Calculated properties

We ran DFT-PBEsol on CuInGeS4 (I-4) (+3% biaxial strain in the (100) plane) (remark: doubtful) and found that its average high-frequency dielectric constant is 7.980 and its static refractive index n(0) averaged over directions is 2.825.
We ran AK13 on BeZn2S3 (P3m1) and found that its average high-frequency dielectric constant is 4.739, its static refractive index n(0) averaged over directions is 2.177 and its extraordinary minus ordinary refractive index is 0.020.